| Compound | Symmetry | Case | Theory | Remark | Result |
|---|---|---|---|---|---|
| N on O's site with added H near the interface of amorphous HfO2 on amorphous In3GaZn2O8 | - | 2.6 Å into the amorphous In3GaZn2O8 from interface 1 | HISS | one site in one model; a metastable level in HSE06; the passivant doesn't stay bonded at the defect; includes a wider rearrangement of the stack; the same calculation in HSE06 missed its lab check | E(+4/+3) − EV, with EV of amorphous In3GaZn2O8 1.85 eV; E(+3/+2) − EV, with EV of amorphous In3GaZn2O8 1.86 eV |
| alpha-AlF3 (01-12), 6-fold coordinated site | - | reaction Al(SCH3)2* + F* → Al vacancy + AlF(SCH3)2(g) at a top Al atom (originally bonded to 6 F), 1.92 nm² slab cell | rev-vdW-DF2//r2SCAN+rVV10 | not checked against measurements | E_des of the etch product 4.83 eV |
| BN | F-43m, No. 216 | Ni_B defect, N↑ − N↓ equivalent to 2 μB at q = +1 and 3 μB at q = 0 | HISS | such values missed their lab check | emission linewidth at 0 K for electron capture by the +1 charge state 0.52 eV |
| amorphous In-Ga-Zn oxide (In:Ga:Zn = 3:2:1) | - | O atom (bonded to 3 In; 3.87 Å from the defect) at interstitial H (charge -1; as H on metal; nearest metals Zn at 1.7 Å, Zn at 1.8 Å, Ga at 3.1 Å, Zn at 3.1 Å and Ga at 3.2 Å) | r2SCAN | not checked against measurements; a learned potential made the glass; usually not the lowest form at this charge; without the cell's charged background, about 0.2 eV higher per unit of positive charge; with the core hole its sign may differ | initial-state chemical shift of the O 1s binding energy from its mean in the defect-free film -0.46 eV; O 1s binding energy shift in the initial-state approximation, relative to the same atom without the defect -0.37 eV |
| amorphous Ga-Zn oxide (Ga:Zn = 5:1) | - | O atom (neighbours Ga at 1.88 Å (which has 5 O), Ga at 1.89 Å (3 O), Zn at 2.01 Å (4 O); 2.89 Å from the defect) at an O vacancy (charge +1; the missing O was bonded to 3 Ga; nearest metals Ga at 1.9 Å, Ga at 2.1 Å, Ga at 2.9 Å, Ga at 3.0 Å and Zn at 3.5 Å) | r2SCAN | not checked against measurements; a learned potential made the glass; this form is never the stable one in HSE06 | ¹⁷O Fermi contact term -47.9 MHz; oxygen-17 principal hyperfine parameter A of smallest magnitude -36.6 MHz; ¹⁷O HFC tensor principal value of intermediate magnitude -36.8 MHz; ¹⁷O hyperfine coupling Azz (largest-magnitude principal value) -70.1 MHz |
| H-transfer step from adsorbed SiHCl to the Rh(100) surface, SiHCl* → SiCl* + H* | - | - | RPBE//rev-vdW-DF2 | the saddle is mainly another motion than the bond's breaking | activation barrier relative to the adsorbed reactant 0.04 eV |
| Si3N4 on (001) silicon | - | Si atom (bonded to 1 H at 1.48 Å, 1 N at 1.80 Å and 2 Si at 2.41 to 2.47 Å; bonded to the added H; 0.5 Å into the Si from the interface) at interstitial H (charge -1; 1.0 Å into the Si from the interface) in a stack | PBEsol ΔSCF on HSE06 geometries | atoms' shifts narrowly missed their lab check; one small model of the interface; the frozen core made Si's shifts 12% too large in test molecules | Si 2p core-level shift (CLS) referenced to the same atom in the defect-free cell -0.21 eV; Si 2p chemical shift due to initial-state effects, relative to the same atom in the defect-free system -0.26 eV; final-state (screening) contribution to the Si 2p binding energy shift relative to the same atom in the defect-free structure 0.05 eV |
| splitting of CCCHCHCO* into co-products CHCHCC* and CO* on the (100) face of iridium | - | - | RPBE//rev-vdW-DF2 | not checked against measurements | surface reaction energy ΔE, each adsorbate in its own cell -0.96 eV |